{"compound": "hcp Ti(0001)", "system": "thickness t = 4.6 Å", "method": "LDA", "surface energy [J/m²]": 2.12, "experiment": "Ti (P63/mmc): mean surface energy = 1.7 J/m²"}
{"compound": "PdPtSi2(010)", "space_group": "Pmc2_1", "system": "thickness t = 18.2 Å", "method": "LDA", "remark": "doubtful: it includes the strain energy of another functional's geometry", "surface energy [J/m²]": 2.39}
{"compound": "Mo2W(010)", "space_group": "Fmmm", "system": "thickness t = 11.2 Å", "method": "MACE-MPA-0 (machine-learned potential)", "surface energy [J/m²]": 2.94}
{"compound": "CoMoTa2(110)", "space_group": "Fm-3m", "system": "thickness t = 4.5 Å", "method": "EAM (force field)", "surface energy [J/m²]": 2.00}
{"compound": "SnPb4Se5(110)", "space_group": "I4/mmm", "system": "thickness t = 12.1 Å", "method": "PBEsol", "surface energy [J/m²]": 0.24}
{"compound": "ordered ZnS0.75Te0.25(11-20)", "space_group": "P3m1", "system": "thickness t = 5.9 Å", "method": "PBEsol", "surface energy [J/m²]": 0.38}
{"compound": "Al2CuIr(110)", "space_group": "Cmme", "system": "thickness t = 10.8 Å", "method": "r2SCAN", "surface energy [J/m²]": 1.76}
{"compound": "hexagonal Lu2O3(0001)", "system": "thickness t = 17.3 Å", "method": "PBE+D3(BJ)", "remark": "doubtful: it includes the strain energy of another functional's geometry", "surface energy [J/m²]": 1.03}
{"compound": "CuTe(110)", "space_group": "Fm-3m", "system": "thickness t = 5.7 Å", "method": "PBE+D3(BJ)", "surface energy [J/m²]": 0.96}
{"compound": "Al2NiRu(110)", "space_group": "P4/mmm", "system": "thickness t = 6.3 Å", "method": "PET-OMat-S (machine-learned potential)", "surface energy [J/m²]": 1.88}
{"compound": "AlBAs2", "space_group": "C2/m", "system": "(110) surface, 10.5 Å film", "method": "SevenNet-0 (machine-learned potential)", "surface energy [J/m²]": 0.68}
{"compound": "NbZrHfN3(11-20)", "space_group": "P3m1", "system": "thickness t = 4.8 Å", "method": "SevenNet-0 (machine-learned potential)", "surface energy [J/m²]": 2.08}
{"compound": "ordered W0.5Mo0.5(010)", "space_group": "Cmmm", "system": "thickness t = 13.5 Å", "method": "PBE", "surface energy [J/m²]": 3.02}
{"compound": "CoRuGeSi(001)", "space_group": "P2_1", "system": "thickness t = 4.7 Å", "method": "MACE-MPA-0 (machine-learned potential)", "surface energy [J/m²]": 1.70}
{"compound": "marcasite-type OsP2(010)", "system": "thickness t = 5.9 Å", "method": "r2SCAN", "surface energy [J/m²]": 1.96}
{"compound": "Al2PSb", "space_group": "R3m", "system": "(11-20) surface, 8.3 Å film", "method": "MACE-MPA-0 (machine-learned potential)", "surface energy [J/m²]": 0.51}
{"compound": "IrAl(11-20)", "space_group": "R-3m", "system": "thickness t = 5.6 Å", "method": "LDA", "surface energy [J/m²]": 2.45}
{"compound": "TaNbC2", "space_group": "P-6m2", "system": "(11-20) surface, 3.7 Å film", "method": "PET-OMAD-S (machine-learned potential)", "surface energy [J/m²]": 2.22}
{"compound": "InGaNAs", "space_group": "P3m1", "system": "(11-20) surface, 7.5 Å film", "method": "PBEsol", "surface energy [J/m²]": 0.54}
{"compound": "AlAg(10-11)", "space_group": "R-3m", "system": "thickness t = 5.1 Å", "method": "PBE", "surface energy [J/m²]": 0.78}
{"compound": "rocksalt PbSe(001)", "system": "thickness t = 12.4 Å", "method": "PBE", "surface energy [J/m²]": 0.15}
{"compound": "Ga2InSb3(100)", "space_group": "Imm2", "system": "thickness t = 4.4 Å", "method": "PBE", "remark": "doubtful: it includes the strain energy of another functional's geometry", "surface energy [J/m²]": 0.35}
{"compound": "SbSe3", "space_group": "P4/mmm", "system": "(100) surface, 11.6 Å film", "method": "PET-OMAD-S (machine-learned potential)", "surface energy [J/m²]": 0.15}
{"compound": "HgZnSSe", "space_group": "R3m", "system": "(11-20) surface, 12.2 Å film", "method": "r2SCAN", "remark": "doubtful: it includes the strain energy of another functional's geometry", "surface energy [J/m²]": 0.31}